DFT results

Crystal, Symmetry, Functional, Result
tetragonal TaReO6, P4/n, r2SCAN+rVV10, volume 13.4 Å³ per atom
monoclinic LiGaGeSiN4, Pc, DFT-r2SCAN, energy of formation -0.81 eV per atom